Relaxed structures from a DFT study of Co on C's site at the 90° Shockley partial in C (Fd-3m)

They can include metastable forms and reference structures, such as a clean host or a free molecule. Learned potentials proposed many of the starting structures, and made any amorphous part.

The defect in the dipole's cell (C575Co, charge -2, net moment 3 μB), relaxed in r2SCAN:
576
Lattice="12.3639 -12.4029 0.0097 13.8274 12.4029 -0.0127 0 0 10.0687" pbc="T T T"
C 12.927 -10.568 0.017
C 14.337 -10.036 0.017
C 9.918 -8.522 0.014
C 14.278 -8.492 0.012
C 11.365 -7.991 0.012
C 15.701 -7.96 0.009
C 6.921 -6.46 0.009
C 11.341 -6.439 0.009
C 15.688 -6.435 0.008
C 12.799 -5.924 0.009
C 12.819 -4.38 0.008
C 17.147 -4.411 0.008
C 14.285 -3.873 0.007
C 18.593 -3.927 0.02
C 5.4 -3.842 0.004
C 9.896 -3.841 0.005
C 18.631 -2.4 0.029
C 22.829 -2.428 0.005
C 9.959 -2.287 0.008
C 14.353 -2.331 0.005
C 2.358 -1.811 0.016
C 11.475 -1.79 0.007
C 2.194 -0.245 0.033
C 11.626 -0.245 0.018
C 0.707 0.265 0.017
C 4.979 0.319 0.046
C 13.109 0.257 0.005
C 13.241 1.805 0.011
C 22.422 1.766 0.021
C 4.833 1.894 0.007
C 8.995 1.93 0.018
C 19.295 2.212 0.032
C 14.721 2.308 0.007
C 23.836 2.328 0.017
C 10.427 2.376 0.007
C 19.277 3.814 0.002
C 10.485 3.901 0.005
C 14.812 3.857 0.002
C 20.76 4.349 0
C 11.932 4.394 0.003
C 16.303 4.361 -0.004
C 7.638 5.946 -0.001
C 11.955 5.925 0.003
C 16.318 5.924 0.001
C 9.08 6.434 0.012
C 13.401 6.439 0.001
C 17.784 6.464 0.008
C 9.077 7.942 0.026
C 13.383 7.981 0
C 17.762 8.02 0.004
C 10.504 8.458 0.001
C 14.82 8.506 -0.001
C 14.755 10.053 -0.001
C 11.858 10.539 -0.007
C 20.078 -1.95 0.128
C 8.773 0.448 0.174
C 20.416 -0.483 0.432
C 7.271 0.459 0.843
C 21.905 -0.455 1.102
C 6.944 1.945 1.139
C 7.661 -3.812 1.233
C 7.673 -2.231 1.203
C 9.262 -1.739 1.249
C 18.098 -0.322 1.227
C 15.293 0.239 1.239
C 16.978 2.271 1.248
C 8.324 2.475 1.248
C 5.481 4.459 1.231
C 10.768 -10.586 1.275
C 12.185 -10.051 1.277
C 12.112 -8.503 1.271
C 16.425 -8.469 1.262
C 9.152 -8.026 1.269
C 13.546 -7.98 1.27
C 9.131 -6.449 1.264
C 13.526 -6.439 1.268
C 17.842 -6.439 1.255
C 19.285 -5.957 1.266
C 6.18 -5.937 1.267
C 10.603 -5.925 1.268
C 14.971 -5.924 1.266
C 19.291 -4.459 1.278
C 10.618 -4.365 1.266
C 14.992 -4.391 1.265
C 6.169 -4.344 1.258
C 20.724 -3.976 1.318
C 12.102 -3.86 1.267
C 16.444 -3.894 1.264
C 16.504 -2.357 1.261
C 3.127 -2.316 1.277
C 12.17 -2.314 1.268
C 22.122 -1.953 1.267
C 17.955 -1.882 1.269
C 4.588 -1.757 1.283
C 13.661 -1.809 1.263
C 13.796 -0.265 1.256
C 4.435 -0.197 1.343
C 9.513 -0.19 1.312
C 24.746 0.244 1.252
C 2.891 0.295 1.305
C 10.97 0.282 1.284
C 19.898 1.695 1.346
C 11.096 1.831 1.271
C 15.442 1.782 1.253
C 2.714 1.857 1.269
C 21.557 2.221 1.274
C 12.557 2.327 1.267
C 4.101 2.405 1.259
C 17.034 3.832 1.253
C 21.499 3.818 1.259
C 12.634 3.87 1.263
C 8.345 3.96 1.258
C 18.535 4.336 1.263
C 9.784 4.424 1.263
C 14.102 4.378 1.26
C 9.8 5.934 1.269
C 14.125 5.924 1.26
C 18.532 5.928 1.261
C 11.237 6.438 1.263
C 15.585 6.441 1.258
C 11.225 7.963 1.263
C 15.564 7.996 1.259
C 12.649 8.491 1.259
C 17.018 8.536 1.26
C 12.591 10.031 1.254
C 14.002 10.567 1.256
C 13.856 12.137 1.257
C 20.722 -2.485 1.358
C 19.554 0.15 1.469
C 7.368 -0.157 2.317
C 22.497 0.195 2.448
C 6.204 2.471 2.436
C 12.934 -10.566 2.533
C 14.341 -10.033 2.535
C 9.911 -8.527 2.526
C 14.279 -8.493 2.529
C 11.363 -7.994 2.527
C 15.701 -7.967 2.525
C 6.919 -6.463 2.525
C 11.34 -6.441 2.526
C 15.688 -6.442 2.524
C 8.392 -5.923 2.519
C 12.799 -5.925 2.525
C 17.124 -5.938 2.518
C 12.82 -4.38 2.524
C 17.138 -4.428 2.523
C 8.395 -4.338 2.51
C 18.576 -3.964 2.529
C 14.285 -3.873 2.523
C 5.432 -3.815 2.522
C 9.891 -3.835 2.525
C 18.595 -2.479 2.538
C 22.827 -2.41 2.531
C 9.943 -2.277 2.53
C 14.353 -2.332 2.52
C 5.389 -2.217 2.514
C 2.35 -1.812 2.529
C 11.47 -1.786 2.531
C 15.818 -1.834 2.516
C 7.019 -1.696 2.45
C 15.945 -0.285 2.501
C 24.04 -0.294 2.486
C 2.188 -0.244 2.539
C 11.62 -0.244 2.545
C 17.406 0.186 2.472
C 0.713 0.265 2.523
C 13.117 0.26 2.529
C 17.657 1.737 2.533
C 13.252 1.805 2.522
C 22.35 1.763 2.503
C 4.808 1.944 2.526
C 8.962 1.879 2.517
C 14.746 2.309 2.516
C 23.81 2.32 2.511
C 10.41 2.353 2.524
C 19.264 3.814 2.545
C 10.475 3.89 2.522
C 14.819 3.857 2.517
C 6.202 3.967 2.473
C 20.759 4.347 2.521
C 11.928 4.388 2.521
C 16.308 4.361 2.516
C 7.631 4.454 2.51
C 11.952 5.922 2.52
C 16.322 5.924 2.515
C 7.639 5.953 2.521
C 9.083 6.433 2.532
C 13.399 6.437 2.518
C 17.797 6.452 2.516
C 9.08 7.936 2.548
C 13.381 7.979 2.517
C 17.776 8.031 2.513
C 10.502 8.464 2.527
C 14.818 8.505 2.515
C 14.752 10.051 2.514
C 11.851 10.545 2.51
C 19.977 -1.953 2.65
C 8.819 0.318 2.553
C 19.258 2.229 2.576
C 5.028 0.448 2.698
C 19.65 -0.465 2.941
C 6.519 0.455 3.376
C 18.145 -0.451 3.613
C 21.945 -0.319 3.741
C 6.848 1.934 3.671
C 10.754 -10.587 3.781
C 12.179 -10.053 3.786
C 12.108 -8.505 3.787
C 16.423 -8.463 3.789
C 9.161 -8.008 3.785
C 13.544 -7.982 3.787
C 9.137 -6.441 3.78
C 13.524 -6.441 3.785
C 17.844 -6.439 3.775
C 6.179 -5.936 3.783
C 10.606 -5.921 3.782
C 14.969 -5.928 3.783
C 19.285 -5.95 3.789
C 10.621 -4.364 3.782
C 14.989 -4.397 3.782
C 19.292 -4.448 3.798
C 6.169 -4.347 3.777
C 20.727 -3.962 3.82
C 12.105 -3.86 3.782
C 16.436 -3.904 3.781
C 7.657 -3.812 3.768
C 16.49 -2.38 3.779
C 3.117 -2.326 3.779
C 12.175 -2.315 3.783
C 7.665 -2.228 3.751
C 17.924 -1.933 3.769
C 22.091 -1.896 3.781
C 4.556 -1.759 3.778
C 13.664 -1.809 3.779
C 9.223 -1.74 3.808
C 13.8 -0.263 3.781
C 4.286 -0.19 3.841
C 15.288 0.24 3.767
C 24.736 0.245 3.756
C 2.841 0.289 3.807
C 10.92 0.288 3.817
C 20.128 1.729 3.818
C 11.087 1.831 3.786
C 15.437 1.786 3.777
C 2.71 1.861 3.787
C 12.555 2.325 3.778
C 16.965 2.282 3.779
C 21.595 2.292 3.781
C 4.101 2.42 3.787
C 8.288 2.394 3.759
C 17.029 3.84 3.78
C 8.328 3.923 3.768
C 12.633 3.87 3.777
C 21.528 3.85 3.777
C 9.774 4.406 3.779
C 14.102 4.377 3.775
C 18.529 4.351 3.79
C 5.484 4.456 3.752
C 9.794 5.924 3.785
C 14.124 5.923 3.775
C 18.53 5.933 3.777
C 11.235 6.431 3.779
C 15.585 6.439 3.774
C 11.224 7.957 3.779
C 15.563 7.993 3.772
C 12.649 8.49 3.775
C 17.014 8.53 3.77
C 12.591 10.034 3.771
C 14.004 10.568 3.771
C 13.859 12.138 3.762
C 20.717 -2.459 3.854
C 9.367 -0.194 3.857
C 20.494 0.175 3.98
C 6.427 -0.176 4.83
C 9.914 -8.521 5.044
C 14.277 -8.492 5.047
C 11.363 -7.991 5.045
C 15.701 -7.96 5.044
C 6.921 -6.457 5.043
C 11.341 -6.439 5.043
C 15.688 -6.435 5.042
C 8.395 -5.923 5.036
C 12.799 -5.924 5.043
C 17.129 -5.929 5.036
C 12.819 -4.38 5.042
C 17.147 -4.411 5.042
C 8.401 -4.346 5.026
C 14.285 -3.873 5.04
C 5.4 -3.842 5.035
C 9.896 -3.841 5.039
C 22.824 -2.422 5.036
C 5.341 -2.288 5.027
C 9.959 -2.287 5.041
C 14.354 -2.331 5.038
C 2.358 -1.811 5.05
C 11.475 -1.79 5.04
C 15.826 -1.836 5.032
C 6.796 -1.721 4.962
C 15.99 -0.294 5.001
C 24.085 -0.289 5.015
C 11.625 -0.245 5.049
C 17.55 0.191 4.966
C 22.639 0.193 4.981
C 13.108 0.258 5.034
C 17.697 1.733 5.014
C 13.241 1.805 5.032
C 22.4 1.767 5.029
C 4.833 1.894 5.042
C 19.297 2.222 5.038
C 14.721 2.309 5.026
C 23.822 2.329 5.028
C 10.427 2.376 5.04
C 6.206 2.451 4.968
C 19.274 3.823 5.044
C 10.484 3.901 5.039
C 14.812 3.857 5.033
C 6.197 3.957 5.002
C 7.63 4.444 5.024
C 11.932 4.394 5.037
C 16.303 4.361 5.038
C 20.759 4.355 5.037
C 7.638 5.947 5.033
C 11.955 5.925 5.037
C 16.318 5.924 5.033
C 9.08 6.435 5.047
C 13.4 6.439 5.035
C 17.785 6.463 5.029
C 13.382 7.981 5.033
C 17.763 8.02 5.025
C 10.502 8.461 5.033
C 14.82 8.506 5.032
C 14.755 10.053 5.033
C 11.854 10.542 5.026
C 12.926 -10.568 5.05
C 14.337 -10.036 5.052
C 18.593 -3.926 5.054
C 18.631 -2.398 5.063
C 20.076 -1.944 5.148
C 2.194 -0.245 5.067
C 0.706 0.265 5.051
C 4.979 0.319 5.081
C 8.995 1.93 5.052
C 9.076 7.944 5.06
C 8.773 0.448 5.208
C 20.399 -0.462 5.451
C 7.271 0.459 5.877
C 21.89 -0.448 6.126
C 7.674 -2.229 6.237
C 20.059 1.664 6.194
C 6.945 1.945 6.173
C 10.753 -10.587 6.302
C 12.177 -10.052 6.307
C 12.107 -8.505 6.304
C 16.425 -8.469 6.296
C 9.145 -8.024 6.302
C 13.543 -7.981 6.304
C 9.132 -6.444 6.299
C 13.524 -6.44 6.302
C 17.842 -6.438 6.29
C 19.284 -5.955 6.301
C 6.181 -5.925 6.299
C 10.603 -5.924 6.301
C 14.97 -5.925 6.3
C 19.291 -4.456 6.313
C 10.619 -4.363 6.3
C 14.991 -4.393 6.299
C 6.17 -4.34 6.291
C 12.101 -3.861 6.301
C 16.443 -3.894 6.298
C 7.663 -3.807 6.267
C 16.502 -2.36 6.296
C 3.127 -2.318 6.309
C 12.169 -2.315 6.301
C 17.955 -1.878 6.305
C 22.116 -1.944 6.297
C 4.588 -1.758 6.317
C 13.656 -1.812 6.296
C 9.263 -1.738 6.283
C 13.79 -0.267 6.286
C 18.093 -0.318 6.274
C 9.514 -0.189 6.345
C 15.279 0.232 6.269
C 24.737 0.244 6.284
C 2.89 0.294 6.339
C 10.971 0.282 6.316
C 11.097 1.831 6.302
C 15.414 1.783 6.266
C 2.713 1.857 6.303
C 21.548 2.208 6.274
C 12.559 2.327 6.297
C 16.928 2.256 6.285
C 4.1 2.405 6.294
C 8.325 2.476 6.283
C 17.03 3.832 6.296
C 21.496 3.828 6.292
C 12.634 3.87 6.296
C 8.346 3.96 6.293
C 9.784 4.425 6.297
C 14.101 4.378 6.294
C 18.534 4.379 6.305
C 5.481 4.46 6.266
C 9.8 5.935 6.303
C 14.125 5.924 6.293
C 18.522 5.951 6.277
C 11.237 6.439 6.297
C 15.585 6.442 6.292
C 11.224 7.965 6.296
C 15.564 7.996 6.291
C 12.648 8.492 6.292
C 17.018 8.533 6.291
C 12.589 10.032 6.287
C 14.001 10.567 6.289
C 13.851 12.138 6.29
C 20.722 -3.969 6.35
C 20.717 -2.473 6.388
C 4.434 -0.197 6.377
C 19.558 0.177 6.51
C 7.369 -0.157 7.351
C 8.403 -4.329 7.545
C 5.389 -2.217 7.549
C 7.02 -1.695 7.485
C 15.914 -0.321 7.533
C 24.033 -0.296 7.519
C 17.341 0.16 7.504
C 22.487 0.193 7.486
C 22.344 1.754 7.538
C 14.732 2.309 7.55
C 23.798 2.316 7.542
C 6.205 2.471 7.47
C 6.202 3.967 7.507
C 16.305 4.362 7.55
C 7.631 4.455 7.544
C 16.32 5.927 7.55
C 17.774 8.033 7.548
C 14.818 8.504 7.549
C 14.751 10.051 7.548
C 11.85 10.545 7.544
C 12.928 -10.567 7.566
C 14.337 -10.034 7.568
C 9.904 -8.529 7.56
C 14.277 -8.493 7.563
C 11.358 -7.997 7.561
C 15.7 -7.967 7.559
C 6.94 -6.437 7.56
C 11.338 -6.443 7.56
C 15.687 -6.442 7.558
C 8.399 -5.904 7.554
C 12.796 -5.928 7.56
C 17.123 -5.938 7.553
C 12.816 -4.384 7.559
C 17.137 -4.427 7.558
C 18.576 -3.96 7.564
C 14.279 -3.879 7.557
C 5.432 -3.814 7.557
C 9.893 -3.83 7.559
C 18.596 -2.474 7.575
C 22.826 -2.409 7.564
C 9.945 -2.275 7.564
C 14.344 -2.343 7.554
C 2.35 -1.814 7.563
C 11.47 -1.785 7.565
C 15.798 -1.85 7.55
C 2.187 -0.244 7.573
C 11.62 -0.243 7.579
C 0.71 0.265 7.556
C 8.821 0.318 7.587
C 13.114 0.259 7.563
C 17.457 1.657 7.553
C 13.248 1.805 7.556
C 4.808 1.943 7.56
C 8.964 1.879 7.551
C 10.413 2.353 7.558
C 10.476 3.89 7.556
C 14.815 3.857 7.551
C 19.27 4.004 7.571
C 11.928 4.387 7.555
C 20.754 4.388 7.555
C 11.952 5.922 7.554
C 7.638 5.954 7.555
C 9.082 6.436 7.566
C 13.399 6.437 7.552
C 17.793 6.462 7.552
C 9.079 7.94 7.581
C 13.381 7.979 7.55
C 10.501 8.466 7.56
C 19.976 -1.943 7.687
C 5.028 0.447 7.732
Co 19.222 2.174 7.675
C 19.647 -0.443 8.006
C 6.519 0.455 8.41
C 18.135 -0.442 8.645
C 6.848 1.934 8.705
C 10.748 -10.59 8.819
C 12.175 -10.054 8.822
C 12.106 -8.507 8.821
C 16.423 -8.463 8.823
C 9.156 -8.012 8.821
C 13.542 -7.983 8.821
C 9.138 -6.44 8.815
C 13.523 -6.442 8.819
C 17.844 -6.438 8.809
C 6.18 -5.926 8.821
C 10.606 -5.922 8.818
C 14.967 -5.929 8.817
C 19.285 -5.949 8.823
C 10.621 -4.364 8.817
C 14.987 -4.399 8.817
C 19.292 -4.447 8.832
C 6.17 -4.344 8.815
C 12.103 -3.861 8.817
C 16.435 -3.905 8.816
C 7.659 -3.808 8.804
C 16.486 -2.382 8.814
C 3.117 -2.327 8.816
C 12.173 -2.316 8.819
C 7.667 -2.226 8.786
C 17.922 -1.929 8.805
C 22.099 -1.903 8.821
C 4.556 -1.759 8.813
C 13.659 -1.812 8.815
C 9.224 -1.738 8.843
C 13.794 -0.266 8.818
C 21.957 -0.338 8.793
C 15.272 0.233 8.804
C 24.734 0.243 8.79
C 2.84 0.288 8.841
C 11.089 1.831 8.822
C 15.406 1.786 8.829
C 2.708 1.86 8.821
C 12.558 2.326 8.816
C 16.913 2.266 8.803
C 4.1 2.42 8.821
C 8.289 2.394 8.793
C 17.024 3.838 8.804
C 21.524 3.845 8.815
C 8.328 3.923 8.802
C 12.633 3.87 8.813
C 9.775 4.407 8.813
C 14.101 4.376 8.811
C 18.53 4.389 8.815
C 5.484 4.456 8.786
C 9.794 5.925 8.819
C 14.125 5.923 8.81
C 18.519 5.957 8.832
C 11.236 6.431 8.813
C 15.585 6.439 8.809
C 11.225 7.957 8.812
C 15.563 7.993 8.808
C 12.649 8.49 8.809
C 17.013 8.529 8.808
C 12.592 10.033 8.805
C 14.004 10.567 8.805
C 13.858 12.137 8.796
C 20.727 -3.96 8.856
C 20.719 -2.456 8.891
C 4.286 -0.19 8.875
C 9.369 -0.193 8.892
C 10.922 0.288 8.852
C 21.625 2.272 8.86
C 20.533 0.143 9.084
C 20.284 1.631 9.054
C 6.427 -0.176 9.865
C 6.795 -1.721 9.996
C 15.988 -0.293 10.035
C 17.544 0.192 9.991
C 22.654 0.185 10.026
C 17.688 1.732 10.032
C 6.206 2.451 10.002
C 6.197 3.956 10.035
C 8.394 -5.925 10.071
C 17.129 -5.929 10.071
C 8.401 -4.347 10.061
C 5.341 -2.288 10.063
C 15.824 -1.836 10.067
C 24.093 -0.292 10.055
C 7.63 4.444 10.058
